| Crystal | Space group | Case | Method | Mean Fermi velocity [×10⁵ m/s] |
|---|---|---|---|---|
| h-ZrRuP | P-62m | r2SCAN structure | DFT-PBEsol | 2.63 |
| SrAu3In3 | Pmmn | r2SCAN structure, axes a < b < c | LAK | 8.40 |
| Li₅Na₂Sn₄ | R-3m | cell and coordinates from the r²SCAN meta-GGA | DFT-r2SCAN | 6.35 |
| LiIrAl2 | Fm-3m | r2SCAN structure | DFT-PBEsol | 8.64 |